DFT results

[optB86b-vdW] NpAlGa (space group #191): mean density of states in a window of roughly ±0.4 eV centred on EF = 1.578 states/eV per atom, spin polarisation near the Fermi level = 32.78 %, highest spin magnetic moment among all atomic sites = 3.587 μB
[r2SCAN+D4] LiS2 (space group #205): mean density of states in a window of roughly ±0.4 eV centred on EF = 0.882 states/eV per atom
[DFT-LDA] In2Al4N3As3 (space group #8): mean density of states in a window of roughly ±0.4 eV centred on EF = 0.093 states/eV per atom
[HISS] Co5CuAl6 (space group #65): mean density of states in a window of roughly ±0.4 eV centred on EF = 0.244 states/eV per atom, spin polarisation near the Fermi level = -15.73 %, highest spin magnetic moment among all atomic sites = 1.296 μB
[DFT (r2SCAN)] Cu4SnGeTe6 (space group #8), ε = +1% along [010], all other strain components zero: mean density of states in a window of roughly ±0.4 eV centred on EF = 0.194 states/eV per atom, energy relative to the unstrained structure = 0.706 meV per atom, uniaxial stress (+ tensile, − compressive) = 0.928 GPa
[DFT (r2SCAN)] V2MoIr9 (space group #123): mean density of states in a window of roughly ±0.4 eV centred on EF = 0.673 states/eV per atom, arithmetic mean of the Voigt and Reuss shear moduli = 233.0 GPa, Hill Young's modulus EH = 572.6 GPa, stiffness matrix element C11 = 593.1 GPa, stiffness matrix element C12 = 232.8 GPa, stiffness matrix element C13 = 229.5 GPa
[PBEsol+SOC] W2RuPt9 (space group #123): mean density of states in a window of roughly ±0.4 eV centred on EF = 1.137 states/eV per atom
[N12] FeRuAu2O8 (space group #82): mean density of states in a window of roughly ±0.4 eV centred on EF = 0.418 states/eV per atom, spin polarisation near the Fermi level = 18.10 %, highest spin magnetic moment among all atomic sites = 0.760 μB